* Ag2Al2Te3S in C2, self-trapped electron: r²SCAN+rVV10 (remark: no self-trapped carrier was found) trapping energy 0.00 eV
* CaAuIn₂ in Cmcm, dilute Mn solute: DFT (r2SCAN) (remark: it replaces In; with a chemical potential of -0.26 eV for the replaced atom) heat of solution from its element 0.36 eV
* Y₂CuGe₆ in Amm2, (100) surface, Y₂Ge₂ termination above CuGe₄: DFT (r2SCAN) work function 3.72 eV
* GdRu₂Ge₂ in I4/mmm, (101) surface, half a layer of Gd termination above Ru: DFT (r2SCAN) moment within spheres of topmost atoms (Gd) 7.10 μB
* Al₄SiC₄ in P6₃mc, neutral vacant Al site, site 2b at 1/3 2/3 0.3, Al-rich: DFT (r2SCAN) formation energy 3.93 eV
* Ca₅Sn₂As₆ in Pbam, (110) surface, Ca termination above As, Ca and SnAs₂: r²SCAN+rVV10 empty surface states below conduction bottom 0.24 eV, tensile surface stress averaged over directions -0.6 N/m
* gallium phosphide, Cd–vacancy complex (Cd_Ga–Va_Ga): DFT (r2SCAN) (remark: Cd_Ga–v_Ga can rearrange into a lower defect; v_Ga can rearrange into a lower defect) binding energy (positive if they attract) (Cd_Ga(-1) + v_Ga(-1) → Cd_Ga–v_Ga(-2)) 0.04 eV, binding energy (positive if they attract) (Cd_Ga(-1) + v_Ga(-2) → Cd_Ga–v_Ga(-3)) -0.33 eV, binding energy (positive if they attract) (Cd_Ga(-1) + v_Ga(-3) → Cd_Ga–v_Ga(-4)) -0.90 eV
* GeS0.25Se0.75 in Pnma, random alloy: r²SCAN+rVV10 volume 23.1 Å³ per atom
* Ca2ZnAl3 in Cm, (20-1) surface, ending in Ca over Al and Al and, on the other side, ending in Ca over Al and Zn: DFT (r2SCAN) mean surface energy 0.76 J/m², mean tensile surface stress averaged over directions 0.3 N/m
* rocksalt barium telluride in Fm3̄m, I-on-Te substitution: r²SCAN+rVV10 with HSE06 band edges transition level above valence band (+1/0) 2.26 eV, transition level below conduction band (+1/0) 0.04 eV
* CdGa₄As₄Se in R3m, vacant Cd site, in the growth that favours it most: r²SCAN with HSE06 band edges (remark: further charges may be stable) formation energy with Fermi level at valence band top (charge -1) 1.54 eV, formation energy with Fermi level at valence band top (charge -2) 2.00 eV
* BiMg₂O₂(PO₄) in Pnma, Bi-on-Mg antisite defect, site 4c at 0.41 0.25 0.8: hybrid DFT (HSE06) (remark: further charges may be stable) transition level above valence band (+1/-1) 4.22 eV, transition level below conduction band (+1/-1) 0.86 eV
* 1T-palladium ditelluride, (101̄0) surface, Te termination above Pd: r²SCAN+rVV10 outer atoms move out from slab middle (Te) -0.02 Å
* Ba2InGaO5 in Imma, (011) surface, ending in half a plane of In over O, from the bulk band edges: hybrid DFT (HSE06) ionization potential 4.37 eV
* BaAgSF in P4/nmm, N-on-S substitution, in the growth that favours it most: r²SCAN with HSE06 band edges formation energy with Fermi level at valence band top (charge +1) 4.25 eV, formation energy with Fermi level at valence band top (charge 0) 4.70 eV, formation energy with Fermi level at valence band top (charge -1) 6.09 eV
* barium pyrovanadate in P1̄, (010) surface, O termination above VO: DFT (r2SCAN) surface energy 0.40 J/m²
* Y₂SiO₄(CO₃) in P1̄, (100) surface, O termination above 2 O, from the bulk band edges: hybrid DFT (HSE06) electron affinity 1.58 eV
* SRO in P2₁/m, (001) surface, O termination above RuO: DFT (r2SCAN) filled surface states above valence top 0.21 eV, tensile surface stress averaged over directions 2.7 N/m
* NaTmS₂ in R3̄m, (101̄4) surface, S termination above NaTm, from the bulk band edges: DFT (r2SCAN) (remark: 4f levels left out) electron affinity 2.76 eV
* Pb2B2O5 in P1, self-trapped electron: DFT (r2SCAN) trapping energy 0.18 eV, level below conduction band 1.09 eV, distortion energy 0.91 eV
* MgTe in P42/mnm, (110) surface, ending in half a plane of Mg2Te2 over Mg: r²SCAN+rVV10 filled surface states above valence top 0.38 eV, tensile surface stress averaged over directions 0.3 N/m
* Al₂MoO₆ in P4₂/mnm, F-on-O substitution, site 4f at 0.3 0.3 0: hybrid DFT (HSE06) (remark: further charges may be stable) transition level above valence band (+1/0) 1.88 eV, transition level below conduction band (+1/0) 0.33 eV
* bilayer calcium ruthenate in P2/c, (001) surface, O (out of CaO) termination above Ca (out of CaO), O, RuO, CaO, RuO, O, CaO, CaO and O: DFT (r2SCAN) moment within spheres of topmost atoms (Ru) 1.18 μB
* LiZr₂(AsO₄)₃ in R3̄c, (101̄4) surface, O termination above ZrO, from the bulk band edges: hybrid DFT (HSE06) electron affinity 2.16 eV
* HZO in Pc, Al–Sc complex (Al_Zr–Sc_Hf), an ordered alloy: hybrid DFT (HSE06) (remark: Al_Zr–Sc_Hf(+2) can rearrange into a lower defect; the host may rearrange around Al_Zr–Sc_Hf(+2); Al_Zr–Sc_Hf can rearrange into a lower defect) metastable transition level above valence band (+2/+1) 0.49 eV, metastable transition level below conduction band (+2/+1) 5.09 eV
* ZnIn2F4 in P21/m: r²SCAN+rVV10 volume 16.4 Å³ per atom
* Cu₂InO₄ in I4₁/a, (211) surface, Cu termination above O, from the bulk band edges: DFT (r2SCAN) electron affinity 5.40 eV
* calcium tetrafluoroborate in R3̄: r²SCAN+rVV10 formation energy -3.47 eV per atom
* TlSmSe2 in R-3m, (0001) surface, ending in half a plane of Tl over Se, from the bulk band edges: hybrid DFT (HSE06) (remark: 4f levels left out) electron affinity 2.21 eV
* Sb2OS2 in Cmc21: r²SCAN+rVV10 layer ionisation energy 5.31 eV, layer electron affinity 3.82 eV, layer thickness between outermost nuclei 6.09 Å, layer spacing in the crystal 8.00 Å, shortest contact between layers 3.21 Å
* silver(II) hexafluoroantimonate in P1̄, (101) surface, 2 F termination above F, from the bulk band edges: r²SCAN+rVV10 electron affinity 8.74 eV
* W₃MoSe₄S₄ in P6̄m2, (0001) surface, Se termination above Mo, from the bulk band edges: hybrid DFT (HSE06) electron affinity 4.16 eV